Simulation summary

When MoPtNi₂ in Pmm2 is calculated with HSE12s (remark: doubtful: it includes the strain energy of another functional's geometry), the energy relative to the I-4m2 structure is 43.57 meV/atom.
We ran PET-OMAD-S (machine-learned potential) on TiGeO4 in Cmmm and found that its energy relative to the I-4m2 structure is -45.82 meV/atom.